Simulation summary

Q: What does GGA-PBEsol give for the (11-20) AlB2-type CaGa2 surface [No. 191] (4.3 Å slab)?
A: The electron work function is 3.5 eV.

Task: estimate the revPBE result for the (110) PtNiSi2 surface [No. 99] (6.9 Å slab).
Answer: electron work function 4.7 eV

Q: What does r²SCAN give for the (100) surface of Cu3Sn [Pmmn] (6.5 Å film)?
A: The electron work function is 4.6 eV.

As measured, PtSi (Pnma) has a work function of 4.97 eV.
Task: estimate the GGA-PBEsol result for the (010) orthorhombic platinum monosilicide surface [No. 62] (3.6 Å slab).
Answer: electron work function 5.0 eV

Q: What does r²SCAN+D3(BJ) give for the (110) ordered Ta0.5Nb0.5C surface [No. 123] (4.5 Å slab)?
A: The electron work function is 3.3 eV.

In the lab, CuO (C2/c) shows a work function of 5.34 eV (photoemission).
Q: What does r²SCAN+D3(BJ) give for the (101) surface of CuO [P42/mmc] (7.6 Å film)?
A: The electron work function is 5.4 eV.

Task: estimate the GGA-PBEsol result for hafnium-site niobium in a sheet of hafnium chloronitride (1 out of 8) (remark: doubtful).
Answer: electron work function 4.5 eV

Task: estimate the GGA-PBEsol result for the (110) RhCo4 surface [No. 87] (11.9 Å slab).
Answer: electron work function 4.4 eV